Compound & Space group & Functional & Result \\
\hline
MgZnSe2 & R3m & PBE & K_0 48 GPa \\
alpha-trimagnesium diantimonide & - & optB86b-vdW & lowest zone-centre optic mode frequency (negative when imaginary) 73.30 cm⁻¹ \\